Calculated properties

[r2SCAN] GaB4P5 in R3m, neutral Ga interstitial, 40-atom cell: largest shift of a host atom = 1.422 Å
[r2SCAN] Ge3Si7C2 in Cm, neutral Si vacancy (site 4 of 7), 36-atom cell: largest shift of a host atom = 0.335 Å
[r²SCAN+D3(BJ)] TiMoS2Se2 in P3m1, neutral F interstitial, 24-atom cell (remark: doubtful: the cell, or its vacuum, may be too small for this result): largest shift of a host atom = 0.749 Å
[r2SCAN] Th3Sb4 in I-43d, neutral H interstitial, 28-atom cell: largest shift of a host atom = 0.261 Å